{"formula": "tetragonal ordered CsZn0.5Cd0.5As", "sg": "#115", "xc": "PET-OMat-S (machine-learned potential)", "E_f [eV atom⁻¹]": -0.4}
{"formula": "Sr4In2N", "sg": "I41/amd", "xc": "r²SCAN", "E_f [eV atom⁻¹]": -0.7}